HSE06 run on HfSeSi (100) surface (space group P4/nmm, #129), 7.1 Å thick film (remark: doubtful: the step to a band edge, which was taken from another method's bands, may not hold here) finished: ionization energy = 5.12 eV
HSE06@PBE run on lithium silver chloride (LiAg₃Cl₄) (space group C2/m, #12), (100) surface, 19.1 Å thick film finished: ionization energy = 7.16 eV
PBEsol+D3(BJ) run on orthorhombic BaBr₂ (001) surface (space group Pnma, #62), 19.7 Å thick film finished: ionization energy = 6.12 eV
PBEsol run on GeSiO4 (space group P-421m), (100) surface, 4.3 Å film finished: ionization energy = 8.68 eV
PBEsol run on scheelite-type CaF₄Zn (001) surface, 5.5 Å thick film finished: ionization energy = 8.16 eV
revPBE run on HfSSe (space group P3m1, #156), 2D sheet, 4L (remark: doubtful) finished: ionization energy = 5.51 eV
PBEsol+D3(BJ) run on ordered In₀.₅Ga₀.₅Se (space group P-3m1, #164), 2D sheet, 2L finished: ionization energy = 5.72 eV
HSE06@PBE run on ordered Hf₀.₅Zr₀.₅O₂ (100) surface (space group I-4m2, #119), 6.0 Å thick film finished: ionization energy = 7.69 eV